Simulation summary

compound & symmetry & method & remark & result \\
\hline
AlCrV2O6 & R3 & HSE06 & - & maximum local magnetic moment 2.43 μB; J$_{s}$ 0.00 T; ferromagnetic stabilization energy relative to the lowest competing magnetic order -17 meV per magnetic atom \\
tetragonal Zr$_{4}$MoC$_{2}$N$_{2}$ & I4/mmm & r2SCAN & - & maximum local magnetic moment 0.76 μB; J$_{s}$ 0.00 T; spin polarization ratio at the Fermi energy (absolute value) 0.00 %; ferromagnetic stabilization energy relative to the lowest competing magnetic order -44.6 meV per magnetic atom \\
triclinic Tm$_{2}$V$_{2}$O$_{7}$ & P-1 & r²SCAN+U & 4f moments left out; the magnetic order is undecided & maximum local magnetic moment 1.24 μB; J$_{s}$ 0.15 T; ferromagnetic stabilization energy relative to the lowest competing magnetic order 1 meV per magnetic atom \\
rhombohedral UB$_{2}$C & R-3m & r2SCAN & - & maximum local magnetic moment 1.78 μB; J$_{s}$ 0.00 T; spin polarization ratio at the Fermi energy (absolute value) 0.00 %; ferromagnetic stabilization energy relative to the lowest competing magnetic order -26 meV per magnetic atom \\